At the r2SCAN+rVV10 level, an I atom (bonded to 3 Ir of the surface) of reacted TiI4 (split into I3Ti (on Ir and O) and I (on Ir)) on Ir(111) surface with a 1/4 ML (2×2) oxygen overlayer in fcc hollow sites (coverage 0.98 per nm²) (remark: other products may be lower) shows a shortest I–Ir bond length to the surface of 2.69 Å, a maximum I–Ir bond distance to the substrate of 2.73 Å and a height z (z = 0 at the top heavy atom of the adsorbate-free surface) of 1.0 Å.

At the HSE06 level, the •Ge≡Ge3 defect near the GeO2/Ge(001) interface (1.5 Å into the Ge from interface 2, total charge -1, reaction: Ge-H + H in a bond of the channel → bare Ge + H2) (remark: one path at one site in one model; the bonds that change differ from those named; may include a change elsewhere in the stack; the products have a lower arrangement; not checked against measurements) shows an energy of the final state relative to the neutral dangling bond alone, H2 in the gas and an electron at the conduction edge of Ge of -0.16 eV.

According to DD-RSH-CAM, Si-site Cd (Cd_Si) in Si2CN4 (No. 41) has a (-/2-) thermodynamic transition level above the valence band edge of 2.71 eV and a (-/2-) thermodynamic transition level below the conduction band edge of 4.75 eV.

At the rev-vdW-DF2//r2SCAN+rVV10 level, the reaction Bi (adatom) + Si (top layer) → Bi (top layer) + Si (adatom) (an adatom's exchange into the top layer) on 2×1-reconstructed clean Si(001) (2.36 nm² cell) (remark: not checked against measurements) shows an energy of reaction of -0.13 eV.

According to r2SCAN ΔSCF, a substitutional Pd impurity (Pd_Ge) in alpha-Ge (at the measured lattice, charge 0, atom: Ge with 1 Pd at 2.41 Å and 3 Ge at 2.45 to 2.48 Å, 2.4 Å from the defect) (remark: such values missed their lab check; the ground state's spin is unsure; one k-point can split like atoms by about 0.3 eV; less sure, as charge may have moved towards the hole) has a Ge 2p core-level binding energy shift from the defect-free crystal of -0.19 eV and a core-hole screening component of the germanium 2p XPS chemical shift vs. the defect-free crystal of -0.17 eV.

At the r2SCAN level, a Zn atom (bonded to 4 O; 3.62 Å from the defect) at an O vacancy (charge 0; the missing O was bonded to 1 In and 2 Zn; nearest metals Zn at 1.6 Å, Zn at 1.6 Å, In at 1.9 Å, Zn at 3.3 Å and Zn at 3.4 Å) in amorphous ternary oxide containing indium and zinc in a mole ratio of 1 to 2 (remark: not checked against measurements; a learned potential made the glass; with the core hole its sign may differ) shows an initial-state ΔBE(Zn 1s) vs. the Zn mean in the defect-free film of 0.14 eV and a defect-induced initial-state shift in the Zn 1s binding energy of the same atom of -0.08 eV.

At the r2SCAN level, an added Ir atom in a-Si4O5N2 (charge 0, mean over cells' lowest sites) (remark: a learned potential made the glass) shows a Bader charge of Ir of -0.32 e and a net spin magnetization of 1 μB.

At the HSE06 on r2SCAN geometries level, an O atom (bonded to 3 Ga; 3.60 Å from the defect) at an O vacancy (charge 0; the missing O was bonded to 3 Ga; nearest metals Ga at 1.3 Å, Ga at 1.4 Å, Ga at 3.0 Å, Ga at 3.2 Å and Ga at 3.5 Å) in amorphous Ga-Zn oxide (Ga:Zn = 5:1) (remark: such values missed their lab check; a learned potential made the glass; includes a lasting rearrangement of the glass) shows a C_Q(¹⁷O) of 5.29 MHz.